DFT results

1. aqueous-phase oxidation of GeH2(OH)-SiH3 (a cluster representing SiGe) at the Ge-Si bond by the HO2⁻ ion, reactants plus 3 explicit H2O, etchant conc. 1 M, multistep oxidative route: r2SCAN-D4/SMD//B3LYP-D4 (remark: this method missed its lab check) Gibbs energy of the reactant complex relative to the separated reactants (25 °C) 3.6 kJ/mol, Gibbs energy of the first transition state relative to the separated reactants (Si-O forms and H transfer, 25 °C) 20.2 kJ/mol, Gibbs energy of the intermediate relative to the separated reactants (with the bond whole, 25 °C) 4.9 kJ/mol, Gibbs energy of the second transition state relative to the separated reactants (Ge-O forms, Ge-Si breaks and O-O breaks, 25 °C) 4.8 kJ/mol, Gibbs energy of the product complex relative to the separated reactants (25 °C) -451.2 kJ/mol
2. the gas-phase reaction NbBr5 → NbBr4 + Br: r2SCAN-D4//PBE0-D3(BJ) (remark: not checked against measurements) reaction enthalpy at 298 K 229.8 kJ/mol
3. amorphous In-Ga-Zn-O (In:Ga:Zn = 1:1:2), O atom (of a hydroxyl; neighbours Zn at 2.14 Å (which has 5 O), In at 2.18 Å (6 O), In at 2.37 Å (6 O); H at 0.967 Å; 0.97 Å from the defect) at interstitial H (charge +1; as a hydroxyl; nearest metals Zn at 2.5 Å, Zn at 2.6 Å, In at 2.7 Å, In at 2.8 Å and Ga at 2.9 Å): LAK with a full core hole on r2SCAN geometries (remark: such values missed their lab check; a learned potential made the glass; includes a lasting rearrangement of the glass) shift of the onset of the O K-edge absorption (relative to the same atom without the defect) 1.58 eV, shift of the centroid of the O K-edge absorption (relative to the same atom without the defect) 1.01 eV
4. the reaction AlH2(CH3)* → AlH(CH3)* + H* on Al-terminated Al3Ta(110): r2SCAN+rVV10//rev-vdW-DF2 (remark: the same calculation in rev-vdW-DF2 missed its lab check; the top lies below the separated reactants or products) activation barrier from the adsorbed reactant 0.73 eV, energy of the transition state relative to the gas-phase reactant -1.73 eV
5. amorphous InGaZnO4 of low density (4.75 g/cm³), O atom (bonded to 1 Ga and 2 Zn; 3.65 Å from the defect) at interstitial H (charge -1; as a hydroxyl; nearest metals Ga at 2.6 Å, In at 2.9 Å, In at 3.0 Å, Ga at 3.8 Å and Zn at 3.8 Å): LAK on r2SCAN geometries (remark: such values missed their lab check; a learned potential made the glass; metals trap two of the electrons, and in HSE06 such forms are almost never as stable as charge +1) quadrupole coupling C_Q of ¹⁷O 4.41 MHz
6. gaseous SnFI3⁻, doublet, anion of: fluorotriiodotin: ωB97X-D3(BJ) highest Hirshfeld spin population on one I atom 0.24
7. wurtzite gallium(III) nitride, Ni_Ga, charge 0, spin 3/2, about C3v symmetry, nucleus: Ga with 4 N at 1.94 to 1.95 Å, 3.18 Å from the atom with the most spin, mean of 6 alike: PBEsol on HSE06 geometries (remark: the isotropic part lacks core polarization) isotropic ⁶⁹Ga hyperfine coupling a 0.22 MHz, axial ⁶⁹Ga hyperfine coupling b (A∥ = a + 2b) 1.15 MHz
8. dissociative attachment process e + FSO3H → F⁻ + SO2(OH) in the gas phase, parent molecule: fluorosulfonic acid: B2GP-PLYP-D3(BJ)//ωB97X-D3(BJ) (remark: not checked against measurements) thermochemical threshold energy at 0 K 1.07 eV
9. SiC (space group P63mc), recoiling C atom, 4H polytype, on one of the polytype's inequivalent sites, bonded to 4 Si, 192-atom cell at 0 K, kicked along [0.59 -1 0.41 -0.04], 34° from pointing at a bonded neighbour, on a line that passes 0.4 Å from the C atom 3.0 Å ahead, one trajectory after a recoil of 29.7 eV: PBEsol on r2SCAN geometries (remark: not checked against measurements) potential energy over the perfect crystal's (at the trajectory's highest frame) 23.70 eV
10. the aqueous cleavage of the Si-O bond of Si(OH)3-OGe(OH)3 (a cluster model of SiGe's oxide) by water (helped by H3PO4), 3 further explicit waters, etchant at 1 mol/L, an alternative to the lowest path found, associative path: LC-ωPBE-D3(BJ)/SMD//B3LYP-D4 (remark: this method missed its lab check) Gibbs energy barrier at 25 °C (largest rise from the reactants or any minimum reached first) 78.0 kJ/mol
11. the gas-phase dissociation Hf(NH2)(NMe2) → Hf(NMe2) + NH2: ωB97M-V//ωB97X-D3(BJ) (remark: not checked against measurements) bond dissociation energy at 0 K 4.41 eV
12. surface reaction BH2Br_ads → BH2_ads + Br_ads on single-crystal W(110): harmonic transition-state theory on rev-vdW-DF2 (remark: this method missed its lab check on barriers) log10 of the forward rate constant in s⁻¹ (200 °C) 12.5, log10 of the forward rate constant in s⁻¹ (300 °C) 12.6, log10 of the forward rate constant in s⁻¹ (400 °C) 12.7, log10 of the backward rate constant in s⁻¹ (300 °C, per site at unit coverages) 3.6, log10 of the reaction probability per collision from the gas (300 °C) 0.0
13. gaseous IrI3, name: iridium triiodide: binary-encounter-Bethe (BEB) theory on Hartree-Fock orbitals with an ωB97M-V threshold (remark: not checked against measurements; its ionization threshold is unsure; Hartree-Fock's electronic state may differ from DFT's; a ground state's spin is unsure) electron-impact ionization rate coefficient (Maxwellian electrons, kT = 2 eV) 1.3e-15 m³/s, electron-impact ionization rate coefficient (Maxwellian electrons, kT = 3 eV) 8.6e-15 m³/s, electron-impact ionization rate coefficient (Maxwellian electrons, kT = 5 eV) 4.5e-14 m³/s, electron-impact ionization rate coefficient (Maxwellian electrons, kT = 10 eV) 1.9e-13 m³/s
14. zincblende indium(III) phosphide (space group F-43m, #216), As_In, neutral charge state, defect density 1×10²⁰ cm⁻³: HSE06 (partly with r2SCAN force constants) + T-matrix and Boltzmann transport (remark: the same calculation in r2SCAN missed its lab check; from a small supercell, whose images affect the defect strongly) mean phonon-defect scattering rate from the mass change alone (0.5 THz) 0.0055 ns⁻¹, mean phonon-defect scattering rate from the mass change alone (1 THz) 0.11 ns⁻¹, mean phonon-defect scattering rate from the mass change alone (1.5 THz) 0.88 ns⁻¹, mean phonon-defect scattering rate from the mass change alone (2 THz) 6.2 ns⁻¹, mean phonon-defect scattering rate from the mass change alone (3 THz) 34 ns⁻¹
15. gaseous AlHF2, name: difluorohydridoaluminium: binary-encounter-Bethe (BEB) theory on Hartree-Fock orbitals with an ωB97M-V threshold (remark: not checked against measurements) peak total electron-impact ionization cross section 4.50 Å², electron energy at the peak of the ionization cross section 98 eV
16. diamond cubic Si (space group Fd-3m), vacancy of Si, in its lowest form at each charge: r2SCAN (remark: one charge would lose its carrier to a band) transition level above valence band (+2/+1) -0.09 eV, pressure coefficient of the transition level's height above the valence band (+2/+1) -23 meV/GPa, pressure coefficient of the transition level's depth below the conduction band (+2/+1) 6 meV/GPa